1. Dy(OH)2Br in P21/m: HSE (remark: 4f levels left out) computed min. direct gap 5.20 eV
2. La2YHfP4 in P2/m: r²SCAN first-neighbor distance r(Hf–P) 2.71 Å, first-neighbor distance r(Y–P) 2.82 Å, first-neighbor distance r(La–P) 2.93 Å